Relaxed structures from a DFT study of the reaction O-AlMe(OH)* + H2O → O-Al(OH)2* + CH4 (co-reactant's ligand exchange; following O-H* + AlMe3 → O-AlMe2* + CH4 and then O-AlMe2* + H2O → O-AlMe(OH)* + CH4; the grafted Al is bonded to one O and one OH of the surface) on α-cristobalite SiO2(101) with 4.9 single silanols per nm²

They can include metastable forms, forms that only their symmetry keeps from distorting, and reference structures, such as a clean host or a free molecule. Many lattices were held, and may come from another functional. Learned potentials proposed many of the starting structures, and made any amorphous part.

A slab (1 Al, 1 C, 21 H, 66 O and 32 Si atoms), relaxed in r2SCAN+rVV10 with the first 40 atoms held:
121
Lattice="12.8567 0 0 -2.0524 12.6918 0 0 0 25" pbc="T T F"
H 7.08 2.814 6
H 3.353 5.987 6
H -0.375 9.16 6
H 8.755 12.333 6
H 1.73 0.184 6.474
H 10.859 3.357 6.474
H 7.132 6.53 6.474
H 3.405 9.703 6.474
O 5.86 1.102 7.332
O 2.133 4.275 7.332
O 11.262 7.448 7.332
O 7.535 10.621 7.332
Si 6.589 2.542 7.355
Si 2.862 5.715 7.355
Si -0.866 8.888 7.355
Si 8.264 12.061 7.355
Si 2.254 0.294 7.843
O 9.266 0.518 7.774
Si 11.383 3.467 7.843
O 5.539 3.691 7.774
Si 7.656 6.64 7.843
O 1.812 6.864 7.774
Si 3.929 9.813 7.843
O 10.942 10.037 7.774
O 0 2.816 7.898
O 9.129 5.989 7.898
O 5.402 9.162 7.898
O 1.675 12.335 7.898
Si 5.232 0.017 8.345
O 2.383 1.84 8.29
Si 1.505 3.19 8.345
O 11.512 5.013 8.29
Si 10.634 6.363 8.345
O 7.785 8.186 8.29
Si 6.907 9.536 8.345
O 4.058 11.358 8.29
O 7.806 2.577 8.414
O 4.078 5.75 8.414
O 0.351 8.923 8.414
O 9.48 12.096 8.414
Si 1.645 8.064 8.844
Si 9.108 1.72 8.857
O 10.408 2.677 8.865
Si 5.377 4.89 8.853
O 6.677 5.854 8.868
O 2.959 9.01 8.871
Si 10.788 11.239 8.855
O -0.774 12.201 8.864
O 5.245 0.7 9.805
O 1.544 3.86 9.806
O 10.649 7.017 9.823
O 6.881 10.132 9.848
O 5.198 4.302 10.348
O 1.385 7.462 10.316
O 8.95 1.145 10.366
O 10.649 10.656 10.356
O 0.101 2.188 11.211
Si 0.881 3.607 11.247
O 1.851 11.676 11.223
Si 4.594 0.444 11.259
O 9.197 5.379 11.253
Si 10.009 6.78 11.281
Si 6.324 9.974 11.35
O 5.538 8.571 11.527
O 3.552 1.614 11.635
O -0.152 4.805 11.574
O 9.011 7.993 11.663
O 5.31 11.184 11.692
Si 1.935 7.659 11.82
Si 9.462 1.388 11.89
Si 5.678 4.488 11.883
O 3.402 6.975 11.923
Si -1.662 10.896 11.871
O 7.162 3.898 12.12
O -0.195 10.29 12.125
O 10.926 0.772 12.156
O 9.569 2.959 12.238
O 2.136 9.21 12.186
O -1.586 12.469 12.212
O 5.805 0.53 12.339
O 5.788 6.057 12.275
Si 12.485 1.144 12.366
O 2.043 3.646 12.363
Si 8.698 4.313 12.374
O 11.181 6.785 12.396
Si 4.886 7.383 12.394
O 7.57 10.075 12.374
Si 1.371 10.632 12.388
Si -0.36 5.908 12.741
Si 5.053 12.381 12.747
Si 3.328 2.749 12.787
O 4.637 3.714 12.842
O 0.923 6.895 12.831
Si 8.859 9.172 12.762
O 10.155 10.122 12.842
O 8.408 0.63 12.87
O -0.107 1.824 13.821
O 8.897 4.975 13.85
O 1.751 11.25 13.798
O 4.857 7.895 13.958
H 0.815 1.795 14.134
O 2.925 2.121 14.208
H 9.803 4.956 14.19
O -0.7 5.173 14.154
O 8.533 8.576 14.243
O 4.655 11.725 14.216
H -0.329 4.292 14.295
H 8.689 7.641 14.41
H 4.382 7.328 14.574
H 5.335 11.034 14.633
H 3.58 1.536 14.707
H 5.684 9.149 14.822
H 7.049 9.824 15.003
Al 2.915 11.651 15.021
O 6.107 9.952 15.195
O 4.63 0.627 15.429
H 3.286 9.342 16.055
H 5.064 1.058 16.166
C 3.137 10.354 16.452
H 2.239 10.31 17.077
H 3.984 10.56 17.114

A slab (1 Al, 1 C, 19 H, 65 O and 32 Si atoms), relaxed in r2SCAN+rVV10 with the first 40 atoms held:
118
Lattice="12.8567 0 0 -2.0524 12.6918 0 0 0 25" pbc="T T F"
H 7.08 2.814 6
H 3.353 5.987 6
H -0.375 9.16 6
H 8.755 12.333 6
H 1.73 0.184 6.474
H 10.859 3.357 6.474
H 7.132 6.53 6.474
H 3.405 9.703 6.474
O 5.86 1.102 7.332
O 2.133 4.275 7.332
O 11.262 7.448 7.332
O 7.535 10.621 7.332
Si 6.589 2.542 7.355
Si 2.862 5.715 7.355
Si -0.866 8.888 7.355
Si 8.264 12.061 7.355
Si 2.254 0.294 7.843
O 9.266 0.518 7.774
Si 11.383 3.467 7.843
O 5.539 3.691 7.774
Si 7.656 6.64 7.843
O 1.812 6.864 7.774
Si 3.929 9.813 7.843
O 10.942 10.037 7.774
O 0 2.816 7.898
O 9.129 5.989 7.898
O 5.402 9.162 7.898
O 1.675 12.335 7.898
Si 5.232 0.017 8.345
O 2.383 1.84 8.29
Si 1.505 3.19 8.345
O 11.512 5.013 8.29
Si 10.634 6.363 8.345
O 7.785 8.186 8.29
Si 6.907 9.536 8.345
O 4.058 11.358 8.29
O 7.806 2.577 8.414
O 4.078 5.75 8.414
O 0.351 8.923 8.414
O 9.48 12.096 8.414
Si 9.105 1.72 8.85
O 10.41 2.674 8.867
Si 5.38 4.894 8.85
O 6.683 5.847 8.869
Si 1.65 8.07 8.866
O 2.96 9.014 8.865
Si 10.773 11.237 8.852
O -0.775 12.189 8.868
O 5.29 0.636 9.834
O 1.546 3.801 9.839
O 10.676 6.999 9.826
O 6.927 10.163 9.831
O 8.889 1.158 10.346
O 10.506 10.663 10.336
O 5.189 4.321 10.353
O 1.45 7.558 10.39
O 0.067 2.12 11.235
O 9.233 5.298 11.207
O 1.81 11.57 11.169
Si 4.637 0.291 11.265
Si 0.868 3.521 11.271
Si 10.007 6.722 11.261
O 5.503 8.471 11.253
Si 6.276 9.898 11.279
O 3.581 1.482 11.612
O -0.125 4.739 11.62
O 8.974 7.909 11.609
O 5.254 11.095 11.631
Si 9.394 1.34 11.873
Si 5.679 4.513 11.885
Si 1.903 7.737 11.942
Si 11.037 10.828 11.856
O -0.347 10.192 11.959
O 10.855 0.692 12.06
O 7.156 3.923 12.127
O 3.383 7.124 12.148
O 9.536 2.901 12.278
O 5.73 6.062 12.319
O -1.689 12.383 12.277
O 5.756 0.329 12.428
Si 12.392 1.076 12.372
O 2.047 3.494 12.4
Si 8.709 4.283 12.363
O 11.157 6.718 12.399
Si 4.933 7.469 12.4
O 1.98 9.273 12.441
O 7.445 9.908 12.395
Si 1.147 10.668 12.367
Si 3.395 2.66 12.671
O 8.341 0.583 12.828
O 4.647 3.653 12.809
Si -0.376 5.86 12.763
Si 8.754 9.034 12.758
O 10.028 10.027 12.84
Si 5.07 12.216 12.795
O 0.879 6.87 12.856
O 1.193 11.54 13.697
O -0.234 1.784 13.811
O 8.926 5 13.815
O 5.13 8.163 13.858
O 3.157 1.869 14.143
H -0.464 4.17 14.227
H 9.831 4.962 14.159
O -0.708 5.104 14.17
H 6.039 8.251 14.177
O 8.423 8.301 14.173
H 8.68 7.373 14.252
H 4.597 10.662 14.325
O 4.986 11.541 14.259
H 0.301 1.243 14.462
H 2.581 2.364 14.746
Al 3.052 0.05 14.916
O 1.383 0.407 15.357
H 5.368 0.014 15.982
H -1.094 12.616 16.07
C 4.341 0.019 16.358
H 4.239 0.875 17.034
H 2.177 11.809 16.972

A slab (1 Al, 17 H, 66 O and 32 Si atoms), relaxed in r2SCAN+rVV10 with the first 40 atoms held:
116
Lattice="12.8567 0 0 -2.0524 12.6918 0 0 0 25" pbc="T T F"
H 7.08 2.814 6
H 3.353 5.987 6
H -0.375 9.16 6
H 8.755 12.333 6
H 1.73 0.184 6.474
H 10.859 3.357 6.474
H 7.132 6.53 6.474
H 3.405 9.703 6.474
O 5.86 1.102 7.332
O 2.133 4.275 7.332
O 11.262 7.448 7.332
O 7.535 10.621 7.332
Si 6.589 2.542 7.355
Si 2.862 5.715 7.355
Si -0.866 8.888 7.355
Si 8.264 12.061 7.355
Si 2.254 0.295 7.843
O 9.267 0.518 7.774
Si 11.383 3.467 7.843
O 5.539 3.691 7.774
Si 7.656 6.64 7.843
O 1.812 6.864 7.774
Si 3.929 9.813 7.843
O 10.941 10.037 7.774
O 0 2.816 7.898
O 9.129 5.989 7.898
O 5.402 9.162 7.898
O 1.675 12.335 7.898
Si 5.232 0.017 8.345
O 2.383 1.84 8.29
Si 1.505 3.19 8.345
O 11.512 5.013 8.29
Si 10.634 6.363 8.345
O 7.785 8.186 8.29
Si 6.907 9.536 8.345
O 4.058 11.358 8.29
O 7.806 2.577 8.414
O 4.078 5.75 8.414
O 0.351 8.923 8.414
O 9.481 12.096 8.414
Si 9.108 1.72 8.853
O 10.408 2.677 8.867
Si 5.378 4.893 8.854
O 6.68 5.85 8.865
Si 1.65 8.063 8.85
O 2.953 9.021 8.866
Si 10.783 11.237 8.856
O -0.775 12.197 8.864
O 5.217 0.674 9.819
O 1.518 3.846 9.815
O 10.653 7.009 9.822
O 6.92 10.185 9.825
O 1.454 7.453 10.331
O 8.931 1.148 10.361
O 5.194 4.323 10.355
O 10.611 10.653 10.354
O 0.054 2.201 11.242
O 9.17 5.37 11.237
O 5.442 8.537 11.236
Si 4.518 0.468 11.258
Si 0.837 3.622 11.254
Si 9.968 6.782 11.259
Si 6.25 9.936 11.265
O 1.691 11.743 11.263
O 3.542 1.695 11.616
O -0.19 4.833 11.565
O 8.957 8.001 11.578
O 5.232 11.153 11.609
Si 9.409 1.385 11.893
Si 5.65 4.553 11.895
Si 1.92 7.705 11.863
Si 11.079 10.882 11.893
O 3.389 7.09 12.132
O 10.871 0.785 12.188
O 7.12 3.941 12.163
O 2.051 9.278 12.166
O -0.316 10.273 12.186
O -1.672 12.456 12.232
O 9.495 2.951 12.261
O 5.782 6.124 12.25
O 5.728 0.491 12.351
Si 12.433 1.151 12.391
O 1.989 3.674 12.382
Si 8.665 4.331 12.383
O 11.117 6.802 12.398
Si 4.929 7.488 12.373
O 7.401 9.969 12.4
Si 1.243 10.662 12.407
Si -0.408 5.94 12.73
Si 8.736 9.11 12.741
Si 4.997 12.34 12.664
O 8.34 0.587 12.835
Si 3.302 2.81 12.786
O 4.59 3.795 12.847
O 0.858 6.943 12.822
O 9.998 10.115 12.83
O -0.149 1.818 13.849
O 8.914 5.014 13.843
O 5.146 8.182 13.832
O 1.618 11.251 13.836
O -0.754 5.205 14.143
O 4.563 11.629 14.128
H 0.775 1.796 14.153
O 2.921 2.144 14.198
H 9.829 4.976 14.162
H 6.042 8.124 14.192
O 8.392 8.378 14.154
H -0.326 4.36 14.325
H 8.772 7.505 14.308
H 5.018 10.824 14.427
H 3.582 1.578 14.693
Al 2.828 11.66 14.985
O 4.655 0.628 15.42
H 5.044 0.993 16.216
O 3.296 10.56 16.197
H 2.835 9.758 16.433

A slab (1 Al, 17 H, 66 O and 32 Si atoms), relaxed in r2SCAN+rVV10 with the first 40 atoms held:
116
Lattice="12.8567 0 0 -2.0524 12.6918 0 0 0 25" pbc="T T F"
H 7.08 2.814 6
H 3.353 5.987 6
H -0.375 9.16 6
H 8.755 12.333 6
H 1.73 0.184 6.474
H 10.859 3.357 6.474
H 7.132 6.53 6.474
H 3.405 9.703 6.474
O 5.86 1.102 7.332
O 2.133 4.275 7.332
O 11.262 7.448 7.332
O 7.535 10.621 7.332
Si 6.589 2.542 7.355
Si 2.862 5.715 7.355
Si -0.866 8.888 7.355
Si 8.264 12.061 7.355
Si 2.254 0.294 7.843
O 9.266 0.518 7.774
Si 11.383 3.467 7.843
O 5.539 3.691 7.774
Si 7.656 6.64 7.843
O 1.812 6.864 7.774
Si 3.929 9.813 7.843
O 10.942 10.037 7.774
O 0 2.816 7.898
O 9.129 5.989 7.898
O 5.402 9.162 7.898
O 1.675 12.335 7.898
Si 5.232 0.017 8.345
O 2.383 1.84 8.29
Si 1.505 3.19 8.345
O 11.512 5.013 8.29
Si 10.634 6.363 8.345
O 7.785 8.186 8.29
Si 6.907 9.536 8.345
O 4.058 11.358 8.29
O 7.806 2.577 8.414
O 4.078 5.75 8.414
O 0.351 8.923 8.414
O 9.48 12.096 8.414
Si 1.645 8.062 8.845
Si 9.107 1.72 8.854
O 10.409 2.675 8.868
Si 5.377 4.895 8.86
O 6.683 5.847 8.865
O 2.954 9.014 8.869
Si 10.783 11.238 8.853
O -0.775 12.198 8.864
O 5.239 0.675 9.819
O 1.541 3.832 9.823
O 10.645 7.005 9.825
O 6.952 10.153 9.837
O 1.397 7.444 10.314
O 10.611 10.655 10.347
O 8.926 1.145 10.36
O 5.179 4.373 10.378
O 0.07 2.172 11.221
O 1.747 11.679 11.209
Si 4.554 0.414 11.255
Si 0.868 3.582 11.263
O 9.21 5.336 11.253
Si 9.989 6.759 11.275
O 5.514 8.469 11.257
Si 6.311 9.875 11.285
O 3.563 1.618 11.644
O -0.154 4.79 11.589
O 8.973 7.964 11.628
O 5.274 11.086 11.604
Si 1.905 7.66 11.831
Si 9.417 1.361 11.892
Si 5.641 4.555 11.924
Si -1.75 10.876 11.877
O 3.374 7.007 12.008
O 7.119 3.944 12.135
O -0.287 10.25 12.129
O 10.885 0.76 12.156
O 2.076 9.223 12.164
O -1.633 12.448 12.229
O 9.482 2.919 12.29
O 5.761 0.42 12.353
Si 12.444 1.128 12.372
O 2.011 3.591 12.404
Si 8.665 4.311 12.391
O 5.738 6.106 12.39
O 11.159 6.772 12.39
Si 4.875 7.473 12.368
O 7.444 9.909 12.433
Si 1.272 10.618 12.362
Si -0.386 5.902 12.746
Si 5.037 12.273 12.653
O 8.366 0.535 12.832
Si 3.331 2.739 12.806
O 0.886 6.902 12.834
Si 8.807 9.087 12.794
O 10.037 10.13 12.827
O 4.609 3.735 12.856
O -0.163 1.806 13.832
O 4.973 8.324 13.759
O 1.638 11.234 13.781
O 8.85 4.991 13.857
O 4.622 11.523 14.109
H 0.746 1.751 14.168
O 2.983 2.076 14.231
H 9.758 5.071 14.183
O -0.724 5.174 14.161
H -0.368 4.288 14.301
H 8.334 7.532 14.323
O 8.709 8.416 14.259
H 5.075 10.685 14.314
H 4.324 8.223 14.464
H 3.617 1.477 14.704
Al 2.886 11.495 14.93
O 4.675 0.408 15.517
O 3.348 10.154 15.902
H 5.197 0.806 16.213
H 2.793 9.772 16.58

A slab (1 Al, 17 H, 66 O and 32 Si atoms), relaxed in r2SCAN+rVV10 with the first 40 atoms held:
116
Lattice="12.8567 0 0 -2.0524 12.6918 0 0 0 25" pbc="T T F"
H 7.08 2.814 6
H 3.353 5.987 6
H -0.375 9.16 6
H 8.755 12.333 6
H 1.73 0.184 6.474
H 10.859 3.357 6.474
H 7.132 6.53 6.474
H 3.405 9.703 6.474
O 5.86 1.102 7.332
O 2.133 4.275 7.332
O 11.262 7.448 7.332
O 7.535 10.621 7.332
Si 6.589 2.542 7.355
Si 2.862 5.715 7.355
Si -0.866 8.888 7.355
Si 8.264 12.061 7.355
Si 2.254 0.294 7.843
O 9.266 0.518 7.774
Si 11.383 3.467 7.843
O 5.539 3.691 7.774
Si 7.656 6.64 7.843
O 1.812 6.864 7.774
Si 3.929 9.813 7.843
O 10.942 10.037 7.774
O 0 2.816 7.898
O 9.129 5.989 7.898
O 5.402 9.162 7.898
O 1.675 12.335 7.898
Si 5.232 0.017 8.345
O 2.383 1.84 8.29
Si 1.505 3.19 8.345
O 11.512 5.013 8.29
Si 10.634 6.363 8.345
O 7.785 8.186 8.29
Si 6.907 9.536 8.345
O 4.058 11.358 8.29
O 7.806 2.577 8.414
O 4.078 5.75 8.414
O 0.351 8.923 8.414
O 9.48 12.096 8.414
Si 5.38 4.893 8.85
Si 10.773 11.237 8.847
Si 9.108 1.719 8.854
O 10.409 2.676 8.864
O 6.682 5.848 8.868
Si 1.649 8.068 8.861
O 2.959 9.014 8.866
O -0.775 12.19 8.869
O 5.313 0.667 9.816
O 1.529 3.794 9.844
O 10.68 7.015 9.817
O 6.89 10.152 9.842
O 5.194 4.306 10.348
O 10.503 10.658 10.327
O 8.94 1.146 10.353
O 1.435 7.531 10.371
O 1.85 11.588 11.126
Si 4.649 0.323 11.237
O 9.244 5.315 11.193
O 0.078 2.138 11.312
Si 0.872 3.543 11.29
Si 10.008 6.743 11.251
Si 6.296 9.934 11.331
O 5.519 8.511 11.373
O 3.57 1.505 11.558
O -0.116 4.759 11.648
O 8.972 7.925 11.6
O 5.303 11.144 11.72
Si 11.077 10.807 11.83
Si 9.424 1.353 11.887
Si 5.702 4.509 11.873
Si 1.926 7.717 11.91
O -0.299 10.182 11.879
O 10.883 0.705 12.139
O 7.181 3.917 12.105
O 3.391 7.065 12.079
O 9.577 2.924 12.252
Si 8.73 4.293 12.347
O 5.747 6.055 12.297
Si 1.195 10.649 12.296
O -1.648 12.363 12.26
O 5.749 0.4 12.411
Si 12.435 1.048 12.413
O 2.071 3.53 12.399
O 11.164 6.753 12.383
Si 4.918 7.444 12.438
O 2.032 9.263 12.365
O 7.508 9.953 12.403
Si 3.411 2.676 12.633
O 8.349 0.635 12.841
O 4.682 3.633 12.803
Si -0.374 5.905 12.767
Si 8.795 9.044 12.764
O 10.096 10.007 12.835
O 0.892 6.898 12.857
Si 5.051 12.287 12.851
O 1.215 11.506 13.637
O 8.936 5.007 13.8
O -0.105 1.688 13.879
O 4.978 8.002 13.951
O 3.127 1.859 14.093
H 9.843 4.998 14.142
O -0.743 5.188 14.187
H 8.649 7.371 14.239
O 8.509 8.325 14.19
H -0.393 4.303 14.343
H 5.761 8.466 14.264
O 4.857 11.655 14.31
H 0.352 1.103 14.525
H 2.332 2.197 14.539
Al 3.238 0.064 14.791
H 4.086 11.952 14.844
O 1.694 0.36 15.547
O 2.662 12.672 15.668
H -0.725 12.47 16.214
H 4.965 0.595 16.357
